| compound | symmetry | case | measured | method | remark | result |
|---|---|---|---|---|---|---|
| CdZnO2 | P41212 | - | - | hybrid DFT (HSE06) | - | energy of formation -1.25 eV per atom |
| PbSi3C4 | P-43m | - | - | HSE06 with spin-orbit coupling | - | calculated band gap 2.77 eV |
| Co2Te3O12 | Cmm2 | - | - | DFT (r2SCAN) | - | energy of formation -0.95 eV per atom |
| Cs2Sr2Nb3O10 | I4/mmm | - | - | r2SCAN+rVV10 | - | energy of formation -3.00 eV per atom |
| cubic cesium silver bismuth bromide | - | at: X | - | a learned potential, harmonic, on a structure that the potential relaxed and DFT didn't | - | lowest phonon at X (negative if imaginary) by a learned potential -17 cm⁻¹ |
| Os3AlSi2 | P-3m1 | - | - | DFT (r2SCAN) | - | shear modulus 135 GPa; Young's modulus 351 GPa |
| Hg2NiF6 | P-3 | - | - | r2SCAN+U+rVV10 | - | density 8.96 g/cm³; energy above competing phases 24 meV/atom |
| LiAl4S7 | P3m1 | - | - | a learned potential, on a structure that the potential relaxed and DFT didn't | - | volume by a learned potential, on a structure that it relaxed and DFT didn't 19.53 Å³ per atom; formation energy by a learned potential, on a structure that it relaxed and DFT didn't -1.178 eV per atom; energy above rivals by a learned potential, on a structure that it relaxed and DFT didn't 160 meV per atom |
| Nb4W4CuHg | C2/m | (001) surface | - | DFT (r2SCAN) | - | surface energy 0.31 J/m² |
| As4Se3S3 (100) | Cm | - | - | r2SCAN+rVV10 | - | surface energy 0.19 J/m² |
| zinc selenate | I-4 | - | - | hybrid DFT (HSE06) | - | calculated least direct gap 5.86 eV; calculated band gap with spin-orbit coupling 5.40 eV; density 3.26 g/cm³; energy above competing phases -39 meV/atom |
| Sc7O3N4 (01-18) | R-3m | - | - | DFT (r2SCAN) | - | surface energy 1.70 J/m² |
| Bi8In3RuTa3WO28 | P1 | - | - | hybrid DFT (HSE06) | - | volume 14.3 Å³ per atom |
| In4AsP3 | Amm2 | - | - | r2SCAN+rVV10 | - | net moment 0.00 μB per atom |
| nickel digermanide (201) | Cmce | NM calculation | - | DFT (r2SCAN) | - | work function 4.63 eV |
| Cu4MgBeSi2Te8 | P-4 | - | - | r2SCAN+rVV10 | - | energy of formation -0.24 eV per atom |
| Li2CuAs | F-43m | - | - | DFT (r2SCAN) | - | electronic permittivity by r2SCAN 13.06 |
| Ni5Ir2Al5GeSi2 | R3m | - | - | DFT (r2SCAN) | - | volume 12.7 Å³ per atom |
| HgCr2O7 | P21 | - | - | r2SCAN+U | - | energy of formation -1.35 eV per atom |
| MgSbTe3 | R3m | (01-15) surface | - | DFT (r2SCAN) | - | surface energy 0.07 J/m² |
| CoAl3Si2O10 | Pca21 | - | - | DFT (r2SCAN) | - | net moment 0.00 μB per atom |
| Ti4GeSi3 (014) | P21/m | - | - | DFT (r2SCAN) | - | surface energy 1.47 J/m² |
| B8 barium oxide | - | - | BaO (Fm-3m): cohesive energy 5.15 eV per atom (from formation heats); BaO (cubic, Fm-3m): density 5.992 g/cm³ (single crystal, 298 K) | DFT (r2SCAN) | - | density 6.20 g/cm³; energy above competing phases 15 meV/atom; cohesive energy 5.18 eV/atom |
| Al8C3N4 | R3m | - | - | hybrid DFT (HSE06) | - | calculated band gap 1.84 eV |
| Pt5Si4 | P-3m1 | - | - | DFT (r2SCAN) | - | density 12.48 g/cm³; energy above competing phases 166 meV/atom; cohesive energy 5.78 eV/atom; states at Fermi level 0.48 per eV per atom |
| CaAl | Pnma | - | - | DFT (r2SCAN) | - | mean energy of a set of vacancies 1.61 eV |
| Th5Be4Ga2Si5 | P3m1 | - | - | DFT (r2SCAN) | - | volume 19.8 Å³ per atom |
| titanium | P6/mmm | - | - | DFT (r2SCAN) | the magnetic order is undecided | net moment 0.07 μB per atom |
| Gd2YMg2Si3O11N | I-4 | - | - | DFT (r2SCAN) | the magnetic order is undecided | largest atomic moment 6.86 μB; magnetisation 0.00 T; lead of parallel spins over the best other order 0.0 meV per magnetic atom |
| Hf3AlB4 | P-6m2 | - | - | DFT (r2SCAN) | - | shear modulus 159 GPa; Young's modulus 373 GPa |
| Ti7Ge16O45(TeO3) | P1 | - | - | hybrid DFT (HSE06) | - | density 4.20 g/cm³ |
| K2(NO2)(NO3) | P-1 | (10-1) slab | - | DFT (r2SCAN) | - | surface energy 0.15 J/m² |